Computed values

* monoclinic Y5GeSe5 (space group C2/m, no. 12): r2SCAN+rVV10 shear modulus μ 44 GPa, Young's modulus of elasticity 109 GPa
* Cr2OsC (space group R-3m): r2SCAN shear modulus μ 152 GPa, Young's modulus of elasticity 379 GPa
* monoclinic CsFeO2 (space group C2/c, no. 15): r2SCAN+U shear modulus μ 10 GPa, Young's modulus of elasticity 27 GPa
* hexagonal CaLaNi6Cu4 (space group P6/mmm, no. 191): PBEsol shear modulus μ 63 GPa, Young's modulus of elasticity 164 GPa
* tetragonal Cu7Co17O32 (space group P-4m2, no. 115): r2SCAN+U shear modulus μ 89 GPa, Young's modulus of elasticity 233 GPa
* monoclinic TaV2O6 (space group Pc, no. 7): r2SCAN+U shear modulus μ 111 GPa, Young's modulus of elasticity 286 GPa
* orthorhombic BeCN2 (space group Pca21, no. 29): r2SCAN shear modulus μ 119 GPa, Young's modulus of elasticity 250 GPa
* LaPtIn (space group P-62m): r2SCAN shear modulus μ 31 GPa, Young's modulus of elasticity 85 GPa